Calculated properties

| Formula | Symmetry | Functional | Volume [Å³ per atom] |
|---|---|---|---|
| PbSn2As3 | C2/m | r2SCAN+rVV10 | 28.3 |